Cr2Ni3Rh4 (C2/m) by r2SCAN meta-GGA => Bader volume averaged over Cr sites 9.7 Å^3, Bader volume averaged over Ni sites 11.2 Å^3, Bader volume averaged over Rh sites 15.2 Å^3